InGaO2 (R-3m) was studied in r2SCAN, where its E_form equals -1.63 eV atom⁻¹.

The (102) surface of orthorhombic CaPt4Si2 (Pnma) was studied in r2SCAN (remark: perhaps lowered by a distortion), where its specific surface energy equals 1.13 J m-2.